Computed values

Q: What does r2SCAN give for YZn3Ga [I4mm]?
A: The density is 6.62 g/cm³, the energy above competing phases is 4 meV/atom, the cohesive energy is 2.74 eV/atom and the states at Fermi level is 0.33 per eV per atom.

Task: estimate the r2SCAN result for KTmO2 [R-3m].
Answer: density 6.50 g/cm³ and energy above competing phases -158 meV/atom

In the lab, Ba2GeS4 (Pnma) shows a density of 4.19 g/cm³ (orthorhombic, calculated from X-ray cell).
Q: What does r2SCAN give for Ba2GeS4 [Pnma]?
A: The density is 4.10 g/cm³, the energy above competing phases is 18 meV/atom and the cohesive energy is 4.52 eV/atom.

Q: What does r2SCAN give for Y3RuAl3Si2 [P-62m]?
A: The density is 4.80 g/cm³, the energy above competing phases is -18 meV/atom, the cohesive energy is 5.12 eV/atom and the states at Fermi level is 0.31 per eV per atom.